According to RPBE//rev-vdW-DF2, MoO2Br2 on CH3-precovered (6.5 nm⁻²) Si-terminated tetragonal MoSi2(112) (1.24 nm² cell) (remark: the layer has a lower arrangement that the search missed; may include a further rebuilding of the surface; a rough estimate, and no saddle; the path's top lies elsewhere) has an energy required to push the molecule through the adsorbed layer, relative to the gas of 1.98 eV.